Simulation summary

## TiN (No. 225), N adatom on the (100) surface, unreconstructed, with the step along [010], on the vicinal (501) surface with terraces 10.5 Å wide, one N per 8.4 Å of step, with N at the step, bonded to 1 N of the terrace, 1 Ti of the step's foot and 1 Ti of the terrace
DFT (PBEsol) results
height above the unrelaxed step edge: -0.93 Å
offset from the unrelaxed step edge towards the lower terrace: 3.70 Å
shortest N-N distance: 1.38 Å

## Cu (No. 225), cobalt as a solute on the (111) face, unreconstructed vicinal (557), A-type steps, 12.4 Å terraces, Co adatom attached to the step, one per 7.6 Å of step length
DFT (PBEsol) results
height above the unrelaxed step edge: -0.21 Å
offset from the unrelaxed step edge towards the lower terrace: 2.01 Å
shortest Co-Cu distance: 2.34 Å